Calculated properties

We ran TPSS on YRu4As6P6 (space group R-3) (remark: doubtful: it includes the strain energy of another functional's geometry) and found that its mixing enthalpy with respect to Im-3 YRu4P12 and Im-3 YRu4As12 is 29.18 meV/atom.